First-principles data

According to r2SCAN, orthorhombic LaRhO3 (lanthanum rhodate) (Pnma, no. 62) has an effective LO phonon energy ħω_LO of 42 meV.